An ordered monolayer of the thiol C18H38S (R-SH → RS* + ½ H2, R = octadecyl) on bare Cu(110) was studied in rev-vdW-DF2 (remark: not checked against measurements; without the metal adatoms that real thiolates bind; a thicker slab binds a little more weakly; a small difference, which magnifies errors), where its incremental reaction energy per added molecule (3.72 → 4.46 nm⁻², negative if exothermic) equals -3.0 eV and its incremental reaction energy per added molecule (4.46 → 5.58 nm⁻², negative if exothermic) equals -2.4 eV.

Within PBEsol on HSE06 geometries, a complex of an O dopant on a N site and an Y dopant on an Al site in AlN (charge 0, spin 1/2, about C1 symmetry, nucleus: Al with 4 N at 1.86 to 1.90 Å, 3.09 Å from the atom with the most spin) (remark: this charge is never the stable one) is found to have a site spin magnetisation (Voronoi-cell integration) of 0.015 electrons.

The etch step (*Ge)GeHF2 + HCl(g) → *GeH + GeHClF2(g) (HCl breaking the last Ge-Ge back bond) on H-terminated Ge(111) (one H per surface Ge atom) (1.25 nm² slab model) was studied in RPBE//r²SCAN+rVV10 (remark: not checked against measurements), where its initial-state adsorption energy E_ad (negative for binding) equals -0.03 eV, its relative energy of the separated products (separated reactants = 0) equals -0.20 eV, its energy of the adsorbed products relative to the separated reactants equals -0.09 eV and its desorption energy E_des of the volatile product equals -0.12 eV.

Within r²SCAN+rVV10, the etch step (*Si)2SiCl2 + HCl(g) → (*Si)SiCl3 + *SiH (HCl breaking the Si-Si back bond; once the site has reacted with 1 HCl) on (2×1)-reconstructed Si0.5Ge0.5(100) surface with each dimer atom terminated by one chlorine atom (initial coordination shell of Si: two Cl at 2.06 and 2.07 Å, two Si at 2.36 and 2.38 Å, rupture of the 2.38 Å bond, supercell area 1.22 nm²) (remark: includes the strain of a crowded layer; one random arrangement of the alloy; other bonds change too) is found to have a Si-Cl distance at the transition state (a bond that the reaction forms) of 2.46 Å, a Si-H distance at the transition state (a bond that the reaction forms) of 1.74 Å, a scissile Cl–H bond length in the transition structure of 1.79 Å, a scissile Si–Si bond length in the transition-state geometry of 2.46 Å and a lower bound on the imaginary frequency of the transition state of 749 cm^-1.

Within RPBE//rev-vdW-DF2, CH2CH* → CH2* + CH* on the Al/Cu-terminated θ-CuAl2(101) surface (remark: not checked against measurements) is found to have a reaction energy at infinite separation of the adsorbed species of 0.88 eV.

Within RPBE ΔSCF on r²SCAN+rVV10 geometries, an Al atom (bonded to O and 2 C, and to N of the surface) of intact adsorbed AlMe2(OiPr) on TiN(111) slab capped by a complete layer of NH in place of the next N plane (adsorption density 1.08 nm⁻²) (remark: its lab check passed, but had no case like this; an idealized termination; its calibration, in a metal, may not carry over; the hole is probably overscreened in this small cell) is found to have an Al 2p3/2 binding energy (referenced to the Fermi level, calibrated to one measured line) of 73.07 eV.

Within r²SCAN+rVV10, a polar o-phase (Pca21) HfO2 (100) film with 6 layers of metal ions and vacuum on both sides (c-axis polarization, substitution of 2 F for one O on both sides of the slab (2 per side, cell area 25 Å²)) (remark: not checked against measurements; the bare film is only metastable) is found to have a substitution energy per O replaced with 2 F, relative to the clean slab, with HF as reactant and H2O as by-product (negative if exothermic) of -2.417 eV and an IP − IP_bare (each from the bulk valence band edge and averaged over both faces) of 1.42 eV.

Within G0W0@ωB97X-D3(BJ)//ωB97X-D3(BJ), gaseous Si(CH2SiMe3)(OMe)3 (name: trimethoxy(trimethylsilylmethyl)silane) (remark: not checked against measurements) is found to have a binding energy of occupied level 21, counted from the highest, with levels of like energy grouped of 21.8 eV, a binding energy of occupied level 22, counted from the highest, with levels of like energy grouped of 21.8 eV, a binding energy of occupied level 23, counted from the highest, with levels of like energy grouped of 22.3 eV, a binding energy of occupied level 24, counted from the highest, with levels of like energy grouped of 22.7 eV, a binding energy of occupied level 25, counted from the highest, with levels of like energy grouped of 23.0 eV and a binding energy of occupied level 26, counted from the highest, with levels of like energy grouped of 30.8 eV.

the Ge-Ge bond scission of the Ge model cluster GeH(GeH3)(OH)-GeH3 by HF in the presence of H3O⁺ in water (3 more waters included explicitly, 1 mol dm⁻³ etchant with its components already associated, proceeds associatively) was studied in ωB97M-V/C-PCM//B3LYP-D4 (remark: this method missed its lab check; the change with temperature is unreliable; ωB97M-V's barriers for Ge and SiGe are far above those from measured etch rates), where its log10 of the pseudo-first-order Eyring rate constant per bond in s⁻¹ at 80 °C and 1 mol/L preassociated etchant equals -13.7.

thermal atomic layer deposition of platinum on Pt(111) from platinum acetylacetonate (Pt(acac)2) and H2 (doses: 10 Pa for 2 s then 100 Pa for 10 s, with 5 s purges, acac: acetylacetonate) was studied in a mean-field microkinetic model on rev-vdW-DF2 (worse than guessing on published processes) (remark: this model missed its lab check; the model has no sink for the precursor's carbon, so any that stays limits growth; self-limited growth), where its net Pt growth per cycle at 200 °C equals 0.39 atoms/nm², its net Pt growth per cycle at 300 °C equals 1.6 atoms/nm² and its net Pt growth per cycle at 400 °C equals 0.95 atoms/nm².

a freestanding (100) film of cubic-phase CeO2 (fluorite, space group Fm-3m) with a thickness of 6 cation layers (bare slab, in-plane cell relaxed, areas from the unrelaxed cell) was studied in r²SCAN+rVV10 (remark: not checked against measurements), where its mean effective coordination number CN_eff for cation plane 1 from the top surface and its counterpart from the bottom surface equals 5.5, its mean effective coordination number CN_eff for cation plane 2 from the top surface and its counterpart from the bottom surface equals 7.6 and its mean effective coordination number CN_eff for cation plane 3 from the top surface and its counterpart from the bottom surface equals 7.7.

Within transition-state theory on r²SCAN-D4//PBE0-D3(BJ), the gas-phase reaction Mo(Me-amd)3 + H2 → MoH(Me-amd)2 + HMe-amd (Me-amd: N,N'-dimethylacetamidinato) (remark: not checked against measurements; oxidative addition wasn't searched) is found to have a log10(k_obs/s⁻¹) under pseudo-first-order conditions, 100 Pa co-reactant, 200 °C of -12.2, a log10(k_obs/s⁻¹) under pseudo-first-order conditions, 100 Pa co-reactant, 300 °C of -9.4 and a log10(k_obs/s⁻¹) under pseudo-first-order conditions, 100 Pa co-reactant, 400 °C of -7.4.